Simulation summary

GeO2 in Pbcn, (100) surface; r²SCAN; surface energy γ 1.2 J/m2
TaNbO₅ in P2₁/m, no. 11; r²SCAN; V/N 14 A^3/atom
RbSr₃Cu₁₁CoO₁₆ in Cm, no. 8; HSE; calculated energy band gap 2.0 eV
PrCoGe2 in Cmcm; r²SCAN; V/N 19 A^3/atom